First-principles data

According to r2SCAN, Ti₄BN₂ [Cmcm, orthorhombic] has a λep⟨(ħω)²⟩ in r²SCAN, including any correction for spin–orbit coupling of 605 meV², a logarithmic average phonon frequency ω_log in r2SCAN, including any spin-orbit correction of 35.3 meV and a depairing critical current density in the clean limit of 0.00 MA/cm².
At the r2SCAN level, Mg₂GeO₄ [C2/m, monoclinic] shows a shear modulus of elasticity of 57 GPa and a Young's modulus (Y) of 153 GPa. As measured, Mg2GeO4 (spinel, Fd-3m) has a shear modulus of 110 GPa (single crystal, 298 K).
At the r2SCAN level, Ti₃ON [R3c, rhombohedral] shows a r2SCAN resistivity of a square wire of width 8 nm at room temperature of 78.1 uOhm cm.
According to HSE06, BaBi2O6 [P-31m] has a net spin moment of 0.00 Bohr magnetons per atom.
At the r2SCAN level, L11 AgSbTe₂ shows an E_f of -0.10 eV/atom. In the lab, AgSbTe2 (Fm-3m) shows a formation enthalpy of -44.5 kJ/mol (298 K, EMF).
At the r2SCAN+D4 level, GeSeS [P2₁/c, monoclinic] shows an E_f of -0.34 eV/atom.
According to Boltzmann equation in r2SCAN, CdBeS₂ [I-42d, tetragonal] has a fractional contribution of intermode tunnelling to κph at room temperature from the phonon Boltzmann equation in r2SCAN of 1.00 %, a ratio of maximum to minimum directional lattice thermal conductivity at room temperature from the Boltzmann transport equation with the r2SCAN functional of 1.36, a lattice contribution to the thermal conductivity along the least conducting axis at room temperature, calculated by solving the BTE with the r²SCAN functional of 7.29 W m-1 K-1, a mean phonon Γ/ω at room temperature (r2SCAN BTE) of 1.20 % and a mean phonon thermal conductivity at room temperature calculated with the r2SCAN functional of 9.03 W m-1 K-1.
At the r2SCAN+rVV10 level, BaLa3Se4 [P63/mmc] shows a volumetric mass density of 6.07 g/cm³, a decomposition energy (negative if stable) of 25 meV/atom, a cohesive energy per atom of 5.48 eV/atom and a DOS at EF of 0.54 per eV per atom.
At the r2SCAN+U level, Ba₂MnTiO₆ [Fm-3m, cubic] shows a largest local moment of 2.64 μB, a magnetization of 0.00 T and an energy gain of the FM state over the most stable alternative spin configuration of -14 meV per magnetic atom.
At the r2SCANh level, GaSiO₃ [I4₁/a, tetragonal] (remark: without LO-TO splitting) shows a highest optical phonon frequency at Γ of 1184 cm^-1.
According to the Bethe-Salpeter equation (on r2SCAN's bands, from G0W0's gap), wolframite-type ScNbO₄ [P2/c, monoclinic] has a calculated excitation energy of the lowest bright exciton (using the G0W0 quasiparticle gap) of 4.81 eV.
According to r2SCAN with independent particles and HSE06's gap, where absorption reaches 1 per μm, Dy₂SiO₅ [C2/c, monoclinic] (gap: HSE06, wavelength: 589, thickness: 500) has a photon energy at α = 1 × 10⁴ cm⁻¹ of 6.56 eV.
According to r2SCAN+rVV10, Heusler ScCu₂In [Fm-3m, cubic] has a volumetric mass density of 7.50 g/cm³, a decomposition energy (negative if stable) of 8 meV/atom, a cohesive energy per atom of 4.15 eV/atom and a DOS at EF of 0.35 per eV per atom.
At the r2SCAN+rVV10 level, the Cs₆HgO₂(11-22) surface [P-31m, trigonal] shows a γ_surf of 0.15 J/m2.
At the ensemble Monte Carlo (on r2SCAN's valleys corrected by HSE06) level, RbSnS₃ [P-1, triclinic] (remark: still rising where the simulation ends) shows an electron peak velocity v_peak of 0.833 10⁷ cm/s.
According to r2SCAN, AlZr3N4 [Pm-3m] has a volume per atom of 11.5 Å³/atom.